First-principles data

Compound, Space group, Theory, E above hull [meV per atom], Cohesive energy (E_coh) [eV per atom], Density ρ [g/cc]
C13H16N6O, P-1, r2SCAN+rVV10, 197, 4.79, 1.50